Calculations on the N(1s) photoemission peak of Zr4GaN2 in Cmcm (reference: TiN, in space group 225) with DFT-r2SCAN yield a binding energy from the Fermi level of 397.12 eV, a binding energy shift of -0.05 eV, an initial state part of the shift of -0.04 eV and a screening part of the shift of -0.01 eV.

Calculations on the Al(2p) photoemission peak of B2 ScAl in Pm-3m (reference: aluminium, in space group 225) with DFT-r2SCAN yield a binding energy from the Fermi level of 72.27 eV, a binding energy shift of -0.43 eV, an initial state part of the shift of -0.44 eV and a screening part of the shift of 0.02 eV.